Simulation summary

We ran HSEsol on TiSiN2O [Cc] and found that its calculated smallest direct gap is 3.772 eV. We ran r²SCAN on CSn3 [P-4m2] (remark: doubtful: it includes the strain energy of another functional's geometry) and found that its energy of formation is 0.66 eV per atom. When Bi2O5 [Cmmm] is calculated with MACE-MPA-0 (machine-learned potential) (remark: without LO-TO splitting), the top optical phonon is 531 cm⁻¹. We ran GGA-PBE on Mo2WNb [Pm] (biaxial ε∥ = +1.5%, (001) plane) and found that its calculated band gap is 0.00 eV. When Ga2AlIn3N6 [P31m] ([0001] axis strained uniaxially by -1.5%) is calculated with PBE0@PBE, the calculated band gap is 2.38 eV. We ran r²SCAN on hexagonal close-packed aluminum (hcp (A3) input geometry) and found that its elastic constant C13 is 61.23 GPa, its elastic constant C33 is 141.4 GPa, its elastic constant C44 is 20.37 GPa, its energy relative to the P63/mmc structure is 20.86 meV/atom, its Poisson's ratio (Hill average) is 0.348 and its longitudinal speed of sound in a polycrystal is 6.788 km/s. When Al (Fm-3m) is measured, the Poisson's ratio is 0.33 (>99.5% pure). When Al (phase not stated) is measured, the longitudinal speed of sound is 6.42 km/s (rolled, isotropic). When AlBAs2 [R3m] (ε = +3.6% along [1-100], all other strain components zero) is calculated with PET-MAD-S 1.6 (machine-learned potential), the energy relative to the unstrained cell is 11.38 meV/atom and the uniaxial stress, positive in tension is 5.326 GPa. We ran PBE+D3(BJ) on ordered In0.125Ga0.875Se [P3m1] and found that its volume is 25.1 Å³ per atom. We ran GLLB-SC on Sc2Ge2Te5 [P-3m1] (biaxial ε∥ = +4.5%, (0001) plane) and found that its calculated band gap is 1.01 eV. When AlGaAu6Cl12 [R-3m] is calculated with GGA-PBEsol, the energy of formation is -0.21 eV per atom. We ran GGA-PBE on NbHfGe2Si2 [C2] ([010] axis strained uniaxially by +1%) and found that its volume is 16.4 Å³ per atom. We ran HSE on a sheet of HfSSe and found that its calculated band gap is 1.43 eV. When Zn5HgS6 [Pm] is calculated with Stillinger-Weber (force field), the bulk modulus is 83 GPa. We ran PBE+D3(BJ) on AlBN2 [P-6m2] (at a pressure of 4 GPa) and found that its volume is 10.9 Å³ per atom. When ordered GaAs0.6Sb0.4 [R3m] (ε_biax = +1% in the (0001) plane, all other strains zero) is calculated with SevenNet-0 (machine-learned potential), the energy relative to the unstrained cell is 1.661 meV/atom and the mean in-plane stress, positive in tension is 1.001 GPa. When Sn2PbCaO6 [I-42m] is calculated with MACE-MPA-0 (machine-learned potential), the energy of formation is -1.94 eV per atom.